Calculated properties

With PBEsol, we obtain for the band of the torsion of OH bonded to Si (one mode per cell) at the reacting site after the step Hf-O-H* + SiMe3(NMe2) → Hf-O-SiMe3* + HNMe2 (earlier: HfCl4 binds at O-H and loses Cl as HCl, then H2O replaces the grafted group's Cl with OH, releasing HCl (three times)) on α-cristobalite SiO2(101) with a single-silanol density of 4.9 nm⁻² (1.6 nm² surface cell) (remark: not checked against measurements; another conformer than in r2SCAN+rVV10; a dipole slope is far from the other methods'; the product may have lower forms) a per-cell infrared absorption intensity for light polarized normal to the surface of 2.6 km/mol.